Within r²SCAN, Fe3Pd (R-3m) is found to have a maximum on-site magnetic moment of 3.01 μ_B, a saturation magnetization of 2.04 T, an absolute value of the spin polarization at EF of 47 % and a min(E_non-FM) − EFM of 168 meV per magnetic atom.